Relaxed structures from a DFT study of one NO molecule in amorphous SiO2 of low density

They can include metastable forms, forms that only their symmetry keeps from distorting, and reference structures, such as a clean host or a free molecule. Many lattices were held, and may come from another functional. Learned potentials proposed many of the starting structures, and made any amorphous part.

A cell of the film with one added NO (1 N, 73 O and 36 Si atoms, net moment 1 μB), relaxed in r2SCAN+rVV10:
110
Lattice="12.318 -0.1508 -0.2036 -0.1481 12.188 0.2682 -0.2065 0.2695 12.4608" pbc="T T T"
O 3.641 2.757 0.29
O 5.894 11.711 0.331
Si 11.795 1.936 0.435
O 5.247 9.158 0.447
O 9.297 11.203 0.509
Si 12.056 7.139 0.586
O 1.081 2.358 0.733
O 6.147 2.027 0.823
O 10.895 3.192 0.843
O 3.442 11.041 0.833
Si 5.074 3.243 0.863
Si 10.455 4.717 1.017
O 11.821 5.599 1.031
Si 4.281 7.997 1.046
Si 10.824 11.357 1.058
O 11.314 0.669 1.344
O 5.168 6.967 1.881
O 0.007 8.125 2.118
O 3.232 8.741 2.051
Si 2.858 10.325 2.159
O 11.064 10.268 2.223
O 1.262 10.476 2.169
O 4.94 3.712 2.387
O 9.614 4.849 2.381
Si 0.079 9.57 2.794
O 7.559 6.519 2.852
Si 6.018 6.878 3.242
Si 8.422 5.233 3.372
N 7.335 12.114 3.43
O 6.387 0.19 3.455
O 7.375 3.99 3.534
O 3.429 10.99 3.513
Si 5.754 4.073 3.732
O 5.436 5.625 4.114
O 5.923 8.249 4.102
O 0.362 9.256 4.344
O 3.523 1.015 4.67
O 9.086 5.648 4.79
O 5.274 3.06 4.87
Si 3.097 11.616 4.97
O 1.552 11.306 5.42
Si 4.292 2.055 5.644
O 9.959 8.08 5.59
Si 6.344 8.5 5.66
Si 0.97 9.809 5.734
Si 8.969 6.806 5.893
O 7.069 9.935 5.865
O 7.424 7.333 6.008
O 4.036 10.858 6.064
O 2.257 8.966 6.308
O 9.59 10.559 6.446
O 3.197 2.943 6.452
O 7.681 0.146 6.616
O 5.194 1.146 6.619
O 4.974 8.465 6.556
O 12.041 9.594 6.556
Si 10.473 9.205 6.67
Si 3.726 9.471 6.862
Si 8.041 10.782 6.855
O 9.439 6.195 7.33
Si 6.429 0.675 7.517
Si 2.907 3.042 8.037
O 10.184 8.555 8.138
O 7.924 10.233 8.382
O 1.891 1.863 8.459
O 6.814 1.934 8.477
O 2.267 4.459 8.526
O 3.635 9.711 8.456
Si 9.39 7.206 8.6
O 4.329 2.82 8.765
O 5.826 11.627 8.764
O 7.8 7.414 8.869
Si 5.756 2.651 9.479
Si 6.786 10.529 9.494
O 2.193 11.62 9.54
Si 1.612 0.812 9.644
O 0.03 0.454 9.668
Si 3.075 10.315 9.844
O 6.137 9.108 9.917
O 6.318 4.086 9.983
Si 2.383 5.035 10.046
O 10.018 6.685 9.994
O 1.882 6.561 10.201
Si 6.963 7.752 10.207
O 3.93 5.016 10.423
O 9.643 12.272 10.483
O 5.915 6.625 10.619
O 2.203 9.164 10.576
Si 11.316 0.363 10.679
O 5.462 1.717 10.769
Si 5.445 5.128 10.884
O 4.229 10.833 10.862
O 7.413 11.071 10.871
O 2.067 1.45 11.079
O 1.621 4.051 11.09
O 11.317 1.852 11.333
Si 2.045 7.736 11.307
O 8.068 7.822 11.403
Si 9.457 6.995 11.498
Si 8.467 12.049 11.582
O 7.859 1.243 11.719
Si 2.008 2.778 12.034
Si 6.285 1.277 12.091
O 0.737 7.736 12.223
O 11.533 11.489 12.151
O 9.321 5.566 12.267
O 3.317 7.488 12.3
O 10.496 7.924 12.315
O 5.494 4.727 12.447
Si 4.56 10.902 12.437

A cell of the film with one added NO (1 N, 73 O and 36 Si atoms, net moment 1 μB), relaxed in r2SCAN+rVV10:
110
Lattice="12.318 -0.1508 -0.2036 -0.1481 12.188 0.2682 -0.2065 0.2695 12.4608" pbc="T T T"
O 3.632 2.745 0.305
O 5.883 11.708 0.321
Si 11.785 1.93 0.439
O 5.253 9.157 0.467
O 9.293 11.21 0.512
Si 12.056 7.12 0.598
O 1.068 2.373 0.741
O 6.143 2.018 0.814
O 10.871 3.178 0.846
O 3.434 11.029 0.836
Si 5.069 3.232 0.869
Si 10.436 4.706 1.018
O 11.806 5.58 1.039
Si 4.278 7.993 1.044
Si 10.823 11.348 1.057
O 11.318 0.657 1.347
O 5.154 6.953 1.881
O 2.372 5.412 2.066
O 0 8.104 2.133
O 3.224 8.728 2.053
Si 2.849 10.312 2.162
O 11.056 10.252 2.218
O 1.252 10.459 2.169
O 4.952 3.685 2.398
O 9.594 4.839 2.381
Si 0.07 9.554 2.797
O 7.543 6.51 2.86
N 2.223 5.12 3.185
Si 6.001 6.867 3.245
Si 8.413 5.23 3.382
O 3.417 10.981 3.515
O 7.369 3.989 3.564
Si 5.748 4.06 3.747
O 5.41 5.614 4.112
O 5.904 8.236 4.108
O 0.348 9.251 4.351
O 3.522 1.005 4.668
O 9.091 5.654 4.789
O 5.262 3.056 4.89
Si 3.086 11.607 4.973
O 1.542 11.301 5.423
O 9.949 8.085 5.594
Si 4.276 2.048 5.653
Si 6.332 8.492 5.663
Si 0.959 9.805 5.739
Si 8.964 6.807 5.896
O 7.058 9.927 5.865
O 7.415 7.326 6.009
O 4.025 10.849 6.066
O 2.245 8.959 6.312
O 3.173 2.931 6.455
O 9.576 10.559 6.453
O 7.662 0.137 6.62
O 5.172 1.135 6.632
O 4.964 8.458 6.563
O 12.03 9.597 6.562
Si 10.463 9.208 6.676
Si 3.714 9.463 6.866
Si 8.026 10.775 6.861
O 9.435 6.195 7.332
Si 6.414 0.668 7.524
Si 2.894 3.044 8.04
O 10.175 8.556 8.143
O 7.909 10.223 8.385
O 1.881 1.869 8.476
O 6.802 1.933 8.476
O 2.256 4.462 8.529
O 3.62 9.704 8.46
Si 9.385 7.203 8.604
O 4.322 2.832 8.759
O 5.815 11.623 8.777
O 7.795 7.405 8.875
Si 5.745 2.652 9.476
Si 6.775 10.52 9.501
O 2.195 11.626 9.548
O 0.025 0.447 9.671
Si 1.605 0.812 9.655
Si 3.059 10.309 9.848
O 6.128 9.098 9.923
O 6.312 4.081 9.992
Si 2.379 5.037 10.049
O 10.016 6.681 9.996
O 1.875 6.561 10.201
Si 6.962 7.747 10.215
O 3.927 5.022 10.419
O 9.638 12.264 10.483
O 5.921 6.619 10.638
O 2.167 9.167 10.572
Si 11.31 0.355 10.68
O 5.443 1.714 10.761
Si 5.439 5.125 10.892
O 4.218 10.806 10.87
O 7.411 11.057 10.876
O 2.052 1.448 11.094
O 1.622 4.053 11.097
O 11.312 1.842 11.337
Si 2.037 7.737 11.307
O 8.073 7.827 11.406
Si 9.457 6.991 11.5
Si 8.461 12.044 11.581
O 7.847 1.238 11.706
Si 2 2.78 12.045
Si 6.272 1.271 12.078
O 11.528 11.477 12.149
O 0.742 7.716 12.241
O 9.31 5.561 12.265
O 3.327 7.507 12.279
O 10.501 7.911 12.32
Si 4.554 10.892 12.443
O 5.478 4.722 12.455

A cell of the film with one added NO (1 N, 73 O and 36 Si atoms, net moment 1 μB), relaxed in r2SCAN+rVV10:
110
Lattice="12.318 -0.1508 -0.2036 -0.1481 12.188 0.2682 -0.2065 0.2695 12.4608" pbc="T T T"
O 3.639 2.739 0.303
O 5.886 11.704 0.321
Si 11.791 1.93 0.442
O 5.25 9.154 0.476
O 9.293 11.21 0.511
Si 12.058 7.128 0.596
O 1.074 2.364 0.743
O 6.146 2.014 0.821
O 3.435 11.033 0.836
Si 5.072 3.229 0.87
O 10.884 3.182 0.851
Si 10.447 4.709 1.017
O 11.817 5.586 1.039
Si 4.269 7.992 1.049
Si 10.822 11.35 1.058
O 11.317 0.659 1.349
O 5.137 6.946 1.887
N 2.287 5.361 2.089
O -0.001 8.111 2.132
O 3.217 8.734 2.054
Si 2.847 10.318 2.161
O 11.055 10.256 2.22
O 1.25 10.467 2.17
O 4.949 3.69 2.398
O 9.6 4.848 2.377
O 7.538 6.509 2.849
Si 0.069 9.561 2.798
O 2.17 5.043 3.202
Si 5.997 6.864 3.244
Si 8.413 5.234 3.374
O 3.416 10.988 3.514
O 7.374 3.987 3.553
Si 5.754 4.059 3.746
O 5.419 5.611 4.118
O 5.904 8.235 4.105
O 0.349 9.255 4.351
O 3.522 1.009 4.67
O 9.087 5.66 4.783
O 5.27 3.052 4.887
Si 3.086 11.611 4.972
O 1.542 11.305 5.423
O 9.95 8.088 5.591
Si 4.28 2.05 5.654
Si 6.332 8.495 5.658
Si 0.959 9.809 5.739
Si 8.963 6.811 5.892
O 7.057 9.931 5.859
O 7.416 7.332 6.008
O 4.025 10.852 6.065
O 2.245 8.963 6.312
O 9.575 10.561 6.45
O 3.18 2.938 6.455
O 7.661 0.138 6.621
O 5.172 1.136 6.635
O 4.964 8.461 6.559
O 12.029 9.601 6.562
Si 10.462 9.21 6.674
Si 3.715 9.466 6.864
Si 8.024 10.776 6.857
O 9.435 6.197 7.327
Si 6.414 0.668 7.526
Si 2.897 3.046 8.042
O 10.173 8.558 8.14
O 7.907 10.22 8.38
O 1.882 1.869 8.472
O 6.803 1.932 8.479
O 2.258 4.463 8.532
O 3.625 9.706 8.458
Si 9.385 7.204 8.6
O 4.322 2.83 8.763
O 5.816 11.622 8.779
O 7.795 7.402 8.874
Si 5.746 2.651 9.48
Si 6.777 10.519 9.5
O 2.202 11.629 9.545
O 0.029 0.447 9.673
Si 1.609 0.813 9.653
Si 3.062 10.31 9.846
O 6.131 9.096 9.925
O 6.312 4.081 9.992
O 10.02 6.684 9.991
Si 2.379 5.036 10.053
O 1.872 6.56 10.203
Si 6.963 7.744 10.216
O 3.926 5.022 10.426
O 9.641 12.268 10.483
O 5.921 6.618 10.639
O 2.167 9.167 10.564
Si 11.313 0.357 10.682
O 5.444 1.715 10.766
Si 5.44 5.124 10.895
O 4.22 10.802 10.872
O 7.416 11.057 10.872
O 2.057 1.448 11.091
O 1.622 4.05 11.099
O 11.315 1.845 11.339
Si 2.037 7.74 11.304
O 8.074 7.821 11.405
Si 9.462 6.99 11.496
Si 8.463 12.045 11.58
O 7.848 1.237 11.706
Si 2.004 2.778 12.046
Si 6.274 1.269 12.082
O 0.74 7.729 12.236
O 11.529 11.48 12.152
O 9.323 5.559 12.26
O 3.326 7.512 12.275
O 10.5 7.913 12.319
Si 4.555 10.889 12.445
O 5.484 4.717 12.456

A cell of the film with one added NO (1 N, 73 O and 36 Si atoms, net moment 1 μB), relaxed in r2SCAN+rVV10:
110
Lattice="12.318 -0.1508 -0.2036 -0.1481 12.188 0.2682 -0.2065 0.2695 12.4608" pbc="T T T"
O 3.671 2.754 0.301
O 5.928 11.713 0.318
Si 11.825 1.939 0.44
O 5.277 9.161 0.443
O 9.328 11.215 0.505
Si 12.087 7.141 0.596
O 1.111 2.362 0.738
O 6.174 2.014 0.836
O 3.477 11.048 0.839
Si 5.106 3.238 0.871
O 10.92 3.192 0.852
Si 10.488 4.72 1.023
O 11.857 5.595 1.025
Si 4.313 8.003 1.05
Si 10.856 11.359 1.052
O 11.35 0.667 1.345
O 5.204 6.971 1.88
O 0.028 8.115 2.138
O 3.272 8.749 2.062
O 1.285 10.464 2.145
Si 2.884 10.33 2.161
O 11.091 10.265 2.213
O 4.978 3.712 2.394
O 9.655 4.859 2.392
Si 0.105 9.57 2.792
O 7.597 6.528 2.851
Si 6.054 6.886 3.241
O 7.646 0.573 3.406
Si 8.458 5.242 3.377
N 6.544 0.206 3.489
O 7.411 3.999 3.534
O 3.426 11.006 3.519
Si 5.792 4.082 3.737
O 5.473 5.635 4.115
O 5.959 8.257 4.101
O 0.393 9.281 4.346
O 3.544 1.032 4.677
O 9.114 5.659 4.798
O 5.307 3.077 4.879
Si 3.116 11.634 4.977
O 1.575 11.325 5.442
Si 4.325 2.067 5.646
O 9.994 8.086 5.598
Si 6.378 8.517 5.655
Si 1 9.824 5.74
Si 8.999 6.816 5.901
O 7.105 9.956 5.851
O 7.457 7.353 6.016
O 4.064 10.875 6.063
O 2.29 8.978 6.305
O 3.232 2.957 6.457
O 9.623 10.564 6.458
O 7.716 0.15 6.625
O 5.227 1.155 6.62
O 5.011 8.487 6.554
O 12.073 9.597 6.566
Si 10.506 9.209 6.68
Si 3.757 9.487 6.86
Si 8.073 10.786 6.863
O 9.465 6.203 7.338
Si 6.46 0.682 7.521
Si 2.939 3.053 8.041
O 10.211 8.561 8.147
O 7.944 10.224 8.381
O 1.926 1.872 8.463
O 6.845 1.941 8.481
O 2.297 4.468 8.534
O 3.664 9.721 8.455
Si 9.417 7.211 8.61
O 4.361 2.832 8.768
O 5.854 11.632 8.766
O 7.827 7.416 8.882
Si 5.788 2.663 9.479
Si 6.811 10.532 9.496
O 2.218 11.625 9.542
Si 1.642 0.82 9.646
O 0.059 0.469 9.666
Si 3.102 10.321 9.844
O 6.164 9.112 9.928
O 6.35 4.098 9.981
O 10.046 6.691 10.004
Si 2.414 5.041 10.055
O 1.907 6.564 10.214
Si 6.992 7.758 10.221
O 3.961 5.025 10.431
O 9.673 12.285 10.479
O 5.946 6.632 10.64
O 2.233 9.168 10.576
Si 11.345 0.374 10.676
O 5.489 1.736 10.773
Si 5.476 5.133 10.892
O 4.254 10.84 10.863
O 7.447 11.08 10.866
O 2.097 1.453 11.083
O 1.655 4.054 11.098
O 11.347 1.861 11.337
Si 2.073 7.744 11.315
O 8.099 7.83 11.414
Si 9.487 6.999 11.508
Si 8.498 12.06 11.578
O 7.888 1.252 11.717
Si 2.039 2.78 12.041
Si 6.313 1.28 12.087
O 11.563 11.495 12.144
O 0.768 7.755 12.236
O 9.348 5.57 12.275
O 3.343 7.494 12.308
O 10.526 7.927 12.326
O 5.529 4.715 12.45
Si 4.59 10.906 12.438

A cell of the film with one added NO (1 N, 73 O and 36 Si atoms, net moment 1 μB), relaxed in r2SCAN+rVV10:
110
Lattice="12.318 -0.1508 -0.2036 -0.1481 12.188 0.2682 -0.2065 0.2695 12.4608" pbc="T T T"
O 3.637 2.754 0.299
O 5.888 11.705 0.331
Si 11.794 1.929 0.444
O 5.242 9.15 0.444
O 9.299 11.202 0.516
Si 12.055 7.127 0.594
O 1.079 2.354 0.74
O 6.138 2.018 0.831
O 3.438 11.032 0.834
Si 5.071 3.238 0.87
O 10.887 3.178 0.862
Si 10.453 4.707 1.028
O 11.822 5.584 1.035
Si 4.281 7.99 1.052
Si 10.829 11.345 1.057
O 11.316 0.656 1.349
O 5.172 6.963 1.887
O 0.008 8.111 2.128
O 3.235 8.735 2.06
Si 2.857 10.318 2.163
O 11.064 10.254 2.221
O 1.26 10.464 2.172
O 4.937 3.711 2.393
O 9.614 4.849 2.391
Si 0.078 9.557 2.799
O 7.561 6.518 2.865
O 8.341 0.826 3.023
Si 6.018 6.875 3.251
Si 8.422 5.23 3.383
N 9.248 1.35 3.535
O 7.371 3.99 3.54
O 3.424 10.99 3.515
Si 5.752 4.071 3.738
O 5.432 5.622 4.121
O 5.921 8.245 4.113
O 0.358 9.251 4.351
O 3.53 1.008 4.674
O 9.086 5.642 4.801
O 5.273 3.057 4.876
Si 3.094 11.61 4.974
O 1.55 11.301 5.425
O 9.96 8.073 5.599
Si 4.293 2.051 5.65
Si 6.344 8.496 5.669
Si 0.969 9.804 5.74
Si 8.968 6.8 5.903
O 7.069 9.931 5.876
O 7.424 7.329 6.018
O 4.034 10.852 6.067
O 2.256 8.96 6.312
O 3.195 2.935 6.458
O 9.59 10.552 6.456
O 7.684 0.14 6.622
O 5.197 1.141 6.625
O 4.974 8.461 6.566
O 12.041 9.588 6.565
Si 10.474 9.198 6.679
Si 3.724 9.466 6.867
Si 8.043 10.775 6.867
O 9.438 6.19 7.341
Si 6.432 0.671 7.523
Si 2.91 3.036 8.043
O 10.185 8.549 8.148
O 7.927 10.229 8.394
O 1.898 1.855 8.468
O 6.818 1.93 8.483
O 2.267 4.452 8.532
O 3.63 9.709 8.46
Si 9.39 7.201 8.61
O 4.335 2.819 8.765
O 5.827 11.623 8.769
O 7.8 7.41 8.879
Si 5.759 2.648 9.483
Si 6.786 10.525 9.503
O 2.18 11.609 9.551
O 0.024 0.46 9.67
Si 1.609 0.807 9.652
O 6.137 9.103 9.925
Si 3.07 10.308 9.85
O 6.321 4.084 9.988
O 10.016 6.679 10.005
Si 2.383 5.027 10.053
O 1.883 6.553 10.208
Si 6.961 7.746 10.217
O 3.929 5.005 10.431
O 9.638 12.273 10.489
O 5.909 6.621 10.625
O 2.206 9.154 10.585
Si 11.311 0.363 10.681
O 5.462 1.717 10.773
Si 5.444 5.123 10.89
O 4.227 10.831 10.863
O 7.411 11.068 10.88
O 2.064 1.442 11.088
O 1.618 4.043 11.095
O 11.312 1.849 11.342
Si 2.044 7.727 11.316
O 8.064 7.811 11.415
Si 9.455 6.984 11.509
Si 8.464 12.048 11.59
O 7.856 1.239 11.734
Si 2.005 2.772 12.041
Si 6.279 1.272 12.097
O 11.534 11.483 12.148
O 0.733 7.729 12.228
O 9.32 5.554 12.274
O 3.312 7.476 12.313
O 10.492 7.913 12.328
Si 4.557 10.896 12.439
O 5.495 4.719 12.453

A cell of the film with one added NO (1 N, 73 O and 36 Si atoms, net moment 1 μB), relaxed in r2SCAN+rVV10:
110
Lattice="12.318 -0.1508 -0.2036 -0.1481 12.188 0.2682 -0.2065 0.2695 12.4608" pbc="T T T"
O 3.63 2.76 0.286
O 5.877 11.711 0.313
Si 11.787 1.94 0.437
O 5.228 9.151 0.418
O 9.298 11.213 0.508
Si 12.05 7.131 0.585
O 1.072 2.367 0.728
O 6.129 2.019 0.823
O 3.432 11.037 0.827
Si 5.065 3.242 0.858
O 10.88 3.188 0.854
Si 10.444 4.715 1.025
O 11.813 5.593 1.033
Si 4.277 7.991 1.04
Si 10.831 11.357 1.048
O 11.32 0.665 1.342
O 5.178 6.977 1.88
O 3.23 8.736 2.047
O 0.013 8.12 2.113
Si 2.856 10.319 2.156
O 11.063 10.261 2.208
O 1.26 10.473 2.172
O 4.931 3.717 2.38
O 9.608 4.853 2.391
N 7.523 10.24 2.703
Si 0.076 9.564 2.789
O 7.559 6.526 2.872
O 7.327 11.306 3.133
Si 6.014 6.881 3.25
Si 8.415 5.232 3.382
O 7.364 3.992 3.532
O 3.433 10.981 3.509
Si 5.745 4.073 3.727
O 5.423 5.624 4.11
O 5.905 8.241 4.127
O 0.35 9.251 4.341
O 3.533 0.999 4.664
O 9.08 5.631 4.805
O 5.261 3.061 4.863
Si 3.097 11.601 4.967
O 1.551 11.295 5.415
Si 4.291 2.048 5.638
O 9.951 8.065 5.596
Si 6.333 8.48 5.685
Si 0.964 9.8 5.73
Si 8.962 6.791 5.905
O 7.056 9.915 5.895
O 7.415 7.313 6.022
O 4.034 10.84 6.061
O 2.249 8.953 6.304
O 3.187 2.927 6.443
O 9.583 10.545 6.445
O 7.682 0.136 6.615
O 5.2 1.143 6.611
O 4.962 8.446 6.579
O 12.035 9.586 6.554
Si 10.469 9.193 6.671
Si 3.715 9.458 6.865
Si 8.039 10.772 6.867
O 9.435 6.186 7.343
Si 6.432 0.672 7.513
Si 2.909 3.037 8.029
O 10.183 8.548 8.142
O 7.933 10.236 8.399
O 1.899 1.857 8.461
O 6.818 1.932 8.472
O 2.266 4.454 8.516
O 3.613 9.71 8.456
Si 9.386 7.202 8.608
O 4.337 2.826 8.745
O 5.826 11.626 8.762
O 7.796 7.416 8.874
Si 5.759 2.656 9.468
Si 6.783 10.53 9.499
O 2.158 11.606 9.546
Si 1.599 0.811 9.644
O 0.012 0.477 9.657
Si 3.057 10.312 9.845
O 6.13 9.109 9.917
O 6.321 4.091 9.972
Si 2.382 5.029 10.036
O 10.009 6.683 10.005
O 1.885 6.556 10.192
Si 6.956 7.753 10.21
O 3.928 5.005 10.416
O 9.629 12.281 10.48
O 5.904 6.626 10.617
O 2.202 9.155 10.588
Si 11.303 0.376 10.671
O 5.455 1.729 10.761
O 4.214 10.844 10.849
Si 5.442 5.126 10.877
O 7.406 11.069 10.879
O 2.055 1.444 11.081
O 1.615 4.046 11.078
O 11.3 1.86 11.335
Si 2.041 7.723 11.309
O 8.057 7.82 11.41
Si 9.446 6.993 11.507
Si 8.458 12.055 11.583
O 7.847 1.244 11.725
Si 1.999 2.778 12.029
Si 6.269 1.278 12.084
O 11.529 11.494 12.136
O 0.725 7.719 12.214
O 9.308 5.565 12.276
O 3.306 7.466 12.309
O 10.487 7.921 12.323
O 5.493 4.72 12.439
Si 4.546 10.901 12.425

A cell of the film with one added NO (1 N, 73 O and 36 Si atoms, net moment 1 μB), relaxed in r2SCAN+rVV10:
110
Lattice="12.318 -0.1508 -0.2036 -0.1481 12.188 0.2682 -0.2065 0.2695 12.4608" pbc="T T T"
O 3.63 2.759 0.286
O 5.883 11.705 0.311
Si 11.788 1.938 0.435
O 5.235 9.148 0.434
O 9.298 11.217 0.503
Si 12.053 7.129 0.583
O 1.072 2.367 0.727
O 6.129 2.013 0.818
O 3.436 11.034 0.828
Si 5.066 3.238 0.858
O 10.881 3.187 0.853
Si 10.447 4.714 1.021
O 11.815 5.591 1.031
Si 4.275 7.988 1.042
Si 10.829 11.357 1.045
O 11.32 0.664 1.341
O 5.166 6.966 1.885
O 3.224 8.733 2.045
O 0.01 8.12 2.11
Si 2.855 10.318 2.155
O 11.061 10.261 2.205
O 1.259 10.474 2.169
O 4.933 3.709 2.381
O 9.609 4.856 2.386
Si 0.075 9.564 2.786
O 7.462 10.4 2.764
O 7.554 6.523 2.866
Si 6.008 6.872 3.25
N 7.362 11.436 3.287
Si 8.415 5.231 3.376
O 7.368 3.987 3.524
O 3.43 10.979 3.509
Si 5.749 4.064 3.726
O 5.426 5.614 4.114
O 5.902 8.234 4.124
O 0.349 9.251 4.339
O 3.529 0.997 4.664
O 9.078 5.632 4.798
O 5.271 3.048 4.863
Si 3.095 11.6 4.967
O 1.549 11.294 5.415
Si 4.292 2.043 5.638
O 9.948 8.065 5.591
Si 6.33 8.477 5.68
Si 0.962 9.799 5.729
Si 8.961 6.79 5.9
O 7.052 9.914 5.887
O 7.414 7.313 6.02
O 4.032 10.838 6.06
O 2.247 8.952 6.303
O 3.191 2.929 6.44
O 9.58 10.544 6.44
O 7.678 0.133 6.614
O 5.193 1.136 6.616
O 4.96 8.443 6.575
O 12.032 9.585 6.552
Si 10.466 9.193 6.667
Si 3.713 9.456 6.863
Si 8.035 10.77 6.861
O 9.435 6.184 7.337
Si 6.429 0.667 7.514
Si 2.91 3.037 8.027
O 10.18 8.546 8.138
O 7.928 10.228 8.39
O 1.902 1.856 8.458
O 6.816 1.927 8.472
O 2.267 4.454 8.514
O 3.614 9.707 8.454
Si 9.386 7.199 8.603
O 4.338 2.828 8.744
O 5.824 11.621 8.764
O 7.796 7.409 8.871
Si 5.758 2.651 9.468
Si 6.784 10.524 9.496
O 2.168 11.608 9.547
Si 1.603 0.811 9.643
O 0.017 0.474 9.656
Si 3.059 10.309 9.844
O 6.132 9.103 9.916
O 6.322 4.084 9.977
Si 2.384 5.028 10.035
O 10.012 6.679 9.998
O 1.887 6.555 10.191
Si 6.958 7.747 10.208
O 3.929 5.003 10.417
O 9.633 12.281 10.475
O 5.908 6.621 10.618
O 2.197 9.155 10.582
Si 11.305 0.374 10.669
O 5.45 1.721 10.758
Si 5.444 5.122 10.879
O 4.218 10.83 10.853
O 7.411 11.065 10.873
O 2.056 1.445 11.08
O 1.615 4.046 11.077
O 11.303 1.859 11.333
Si 2.043 7.723 11.305
O 8.061 7.817 11.405
Si 9.451 6.99 11.501
Si 8.46 12.054 11.576
O 7.845 1.243 11.715
Si 1.999 2.778 12.029
Si 6.268 1.273 12.079
O 11.53 11.493 12.134
O 0.731 7.716 12.216
O 9.313 5.562 12.269
O 3.311 7.471 12.302
O 10.491 7.918 12.316
O 5.493 4.717 12.441
Si 4.551 10.894 12.428

A cell of the film with one added NO (1 N, 73 O and 36 Si atoms, net moment 1 μB), relaxed in r2SCAN+rVV10:
110
Lattice="12.318 -0.1508 -0.2036 -0.1481 12.188 0.2682 -0.2065 0.2695 12.4608" pbc="T T T"
O 3.661 2.725 0.291
O 5.925 11.665 0.331
Si 11.816 1.904 0.426
O 5.264 9.119 0.434
O 9.32 11.17 0.488
Si 12.077 7.112 0.574
O 1.103 2.321 0.728
O 6.163 1.985 0.825
O 10.919 3.161 0.838
O 3.467 11.01 0.823
Si 5.096 3.207 0.865
Si 10.482 4.688 1.004
O 11.848 5.569 1.013
Si 4.297 7.966 1.045
Si 10.847 11.324 1.037
O 11.331 0.634 1.328
O 5.184 6.932 1.875
O 0.033 8.095 2.108
O 3.259 8.719 2.057
O 11.086 10.234 2.201
Si 2.883 10.303 2.154
O 1.285 10.448 2.16
O 4.962 3.681 2.387
O 9.643 4.831 2.368
O 7.583 6.498 2.834
Si 0.101 9.541 2.782
Si 6.043 6.854 3.231
Si 8.449 5.215 3.356
O 7.405 3.97 3.516
O 3.447 10.985 3.504
Si 5.787 4.048 3.722
O 5.468 5.601 4.109
O 5.948 8.229 4.083
O 0.378 9.236 4.336
O 3.548 1.004 4.669
O 9.112 5.635 4.772
O 5.307 3.037 4.86
Si 3.111 11.607 4.962
O 1.566 11.291 5.406
Si 4.329 2.037 5.642
O 10.008 8.056 5.578
Si 6.377 8.502 5.633
Si 0.994 9.791 5.722
O 7.1 9.94 5.827
Si 9.002 6.793 5.874
O 7.468 7.347 5.986
O 4.049 10.858 6.061
O 2.287 8.952 6.288
O 9.621 10.533 6.442
O 3.244 2.933 6.456
O 5.011 8.477 6.533
O 7.723 0.125 6.625
O 5.236 1.129 6.613
O 12.073 9.572 6.556
Si 10.506 9.18 6.665
Si 3.752 9.463 6.848
Si 8.07 10.759 6.845
O 6.278 4.726 7.055
O 9.456 6.171 7.312
N 5.519 5.535 7.409
Si 6.462 0.645 7.518
Si 2.941 3.014 8.04
O 10.202 8.527 8.129
O 1.922 1.831 8.445
O 3.657 9.687 8.444
O 7.937 10.182 8.36
O 6.844 1.885 8.501
O 2.295 4.426 8.531
Si 9.408 7.176 8.586
O 5.844 11.584 8.743
O 4.357 2.781 8.774
O 7.815 7.365 8.858
Si 5.78 2.604 9.492
Si 6.804 10.488 9.476
O 2.214 11.59 9.537
Si 1.637 0.785 9.635
O 0.053 0.435 9.654
Si 3.101 10.288 9.836
O 6.156 9.068 9.908
O 6.348 4.031 10.014
O 10.039 6.657 9.98
Si 2.41 5.002 10.05
O 1.913 6.53 10.196
Si 6.981 7.712 10.198
O 3.952 4.969 10.44
O 9.664 12.25 10.467
O 5.936 6.58 10.609
O 2.235 9.134 10.569
Si 11.337 0.34 10.663
O 5.469 1.668 10.776
O 7.438 11.04 10.847
Si 5.468 5.086 10.894
O 4.257 10.805 10.852
O 2.091 1.424 11.069
O 1.638 4.024 11.093
O 11.338 1.827 11.322
Si 2.067 7.708 11.3
O 8.088 7.786 11.391
Si 9.48 6.962 11.485
Si 8.487 12.019 11.563
O 7.876 1.208 11.712
Si 2.03 2.748 12.031
Si 6.302 1.235 12.092
O 11.557 11.462 12.131
O 0.75 7.717 12.204
O 9.347 5.532 12.251
O 3.326 7.455 12.306
O 10.512 7.893 12.307
Si 4.585 10.867 12.429
O 5.52 4.696 12.459
